Computed values

Q: What does DFT (LDA) give for W₃PN₂ (space group R32, #155) (remark: doubtful: the cell and its end members may not have kept one structure)?
A: The mixing energy relative to WN and WP in the P-6m2 structure is 272.7 meV per atom.